crystal	case	theory	remark	result
oxygen vacancy with incorporated nitrogen near the interface between amorphous Al₂O₃ and the amorphous InGaZnO₄ beneath it	2.0 Å into the amorphous Al2O3 from interface 2	DFT-HSE06	one site in one model; its depth differs with its charge; this method missed its lab check	isotropic N-14 hyperfine coupling constant of the atom with the largest spin density, charge state +3 34.1 MHz
Ga vacancy near the interface of Al2O3 on GaN(0001)	6.1 Å into the GaN from interface 1, the Ga face, (0001), of GaN against Al2O3, at a site bonded to 4 N	DFT-HSE06	one site in one model; this method missed its lab check	isotropic N-14 hyperfine coupling constant of the atom with the largest spin density, charge state -1 18.9 MHz